According to r2SCAN meta-GGA, a Sr6Pt2Pd(10-10) slab [No. 162] (12.7 Å thick film) has a surface energy per unit area of 0.7 J/m2. According to optPBE-vdW, a CdHfF6(001) slab [No. 225] (8.4 Å thick film) (remark: doubtful: it includes the strain energy of another functional's geometry) has a surface energy per unit area of 0.3 J/m2. According to N12, the (11-20) surface of Ru7Co [P-6m2] (6.7 Å film) (remark: doubtful: it includes the strain energy of another functional's geometry) has a surface energy per unit area of 3.5 J/m2. According to DFT (PBEsol), a TiV6Mn2(100) slab [No. 12] (8.8 Å thick film) has a surface energy per unit area of 3.4 J/m2. At the DFT-LDA level, an IrAl3(100) slab [No. 62] (10.6 Å thick film) (remark: doubtful: it includes the strain energy of another functional's geometry) shows a surface energy per unit area of 2.3 J/m2. According to r2SCAN meta-GGA, the (100) surface of LiInS2 [Pna21] (3.4 Å film) has a surface energy per unit area of 0.4 J/m2. At the BEEF-vdW level, the (100) surface of Nb2Pd [I4/mcm] (12.6 Å film) (remark: doubtful: it includes the strain energy of another functional's geometry) shows a surface energy per unit area of 1.9 J/m2. At the PET-OMat-S (machine-learned potential) level, a Cu2CdSiSe3Te(010) slab [No. 8] (4.1 Å thick film) shows a surface energy per unit area of 0.3 J/m2. At the HSE06 hybrid DFT level, an Ag2SnSe3(010) slab [No. 44] (12.6 Å thick film) (remark: doubtful: it includes the strain energy of another functional's geometry) shows a surface energy per unit area of 0.2 J/m2. According to HSE06 hybrid DFT, a CaPtP(110) slab [No. 26] (3.8 Å thick film) (remark: doubtful: it includes the strain energy of another functional's geometry) has a surface energy per unit area of 1.1 J/m2. According to r2SCAN meta-GGA, a CsLuTe2(11-20) slab [No. 166] (8.8 Å thick film) has a surface energy per unit area of 0.4 J/m2. At the r2SCAN meta-GGA level, a RbBaBr3(100) slab [No. 59] (7.3 Å thick film) shows a surface energy per unit area of 0.2 J/m2. According to Stillinger-Weber (force field), a Hg3STe2(100) slab [No. 36] (20.0 Å thick film) has a surface energy per unit area of 0.4 J/m2. According to DFT (PBEsol), an Ag2Te2Se(100) slab [No. 12] (13.8 Å thick film) has a surface energy per unit area of 0.4 J/m2. According to PET-OMAD-S (machine-learned potential), a SrO(10-11) slab [No. 194] (14.9 Å thick film) has a surface energy per unit area of 1.0 J/m2. At the r2SCAN+SOC level, an ordered In0.2Ga0.8As0.2Sb0.8(100) slab [No. 44] (8.7 Å thick film) (remark: doubtful: it includes the strain energy of another functional's geometry) shows a surface energy per unit area of 0.5 J/m2. According to PET-OMat-S (machine-learned potential), a Co2Ni(110) slab [No. 139] (8.6 Å thick film) has a surface energy per unit area of 2.5 J/m2. According to r2SCAN meta-GGA, a Ca2AgN(001) slab [No. 63] (9.8 Å thick film) has a surface energy per unit area of 0.7 J/m2. According to PET-OMat-S+D3(BJ) (machine-learned potential), a Rb3RhH6(110) slab [No. 225] (12.2 Å thick film) has a surface energy per unit area of 0.4 J/m2. At the HSE06 hybrid DFT level, an In4Bi(001) slab [No. 12] (16.5 Å thick film) (remark: doubtful: it includes the strain energy of another functional's geometry) shows a surface energy per unit area of 0.4 J/m2. According to MACE-MPA-0 (machine-learned potential), a CaGeSeO6(11-20) slab [No. 149] (9.8 Å thick film) has a surface energy per unit area of 0.9 J/m2. At the MACE-MPA-0 (machine-learned potential) level, a RuO2(110) slab [No. 136] (9.5 Å thick film) shows a surface energy per unit area of 1.1 J/m2. At the MS1 level, a Pd3Ni(100) slab [No. 139] (3.8 Å thick film) (remark: doubtful: it includes the strain energy of another functional's geometry) shows a surface energy per unit area of 1.7 J/m2. According to MS0, the (100) surface of In3Al2P5 [C2] (13.5 Å film) (remark: doubtful: it includes the strain energy of another functional's geometry) has a surface energy per unit area of 1.6 J/m2. According to DFT (PBEsol), a SrGaP(001) slab [No. 62] (8.7 Å thick film) has a surface energy per unit area of 0.7 J/m2. According to PET-MAD-S 1.6 (machine-learned potential), a Fr5AuBr4(100) slab [No. 139] (5.2 Å thick film) has a surface energy per unit area of 0.1 J/m2. At the HSE06 hybrid DFT level, a PtAl3(100) slab [No. 62] (10.2 Å thick film) (remark: doubtful: it includes the strain energy of another functional's geometry) shows a surface energy per unit area of 1.7 J/m2. At the DFT (PBEsol) level, the (10-10) surface of WPt5 [R32] (6.9 Å film) shows a surface energy per unit area of 2.5 J/m2. At the HSE12+SOC level, the (100) surface of BaCuSi [P4/nmm] (8.3 Å film) (remark: doubtful: it includes the strain energy of another functional's geometry) shows a surface energy per unit area of 0.7 J/m2. According to HSE06 hybrid DFT, a NaPSe3(010) slab [No. 12] (7.7 Å thick film) has a surface energy per unit area of 0.2 J/m2. At the DFT (PBEsol) level, a RbIrPoO6(11-20) slab [No. 149] (5.5 Å thick film) shows a surface energy per unit area of 0.3 J/m2. At the r2SCAN+SOC level, an YIr2B2(010) slab [No. 70] (4.6 Å thick film) (remark: doubtful: it includes the strain energy of another functional's geometry) shows a surface energy per unit area of 2.0 J/m2.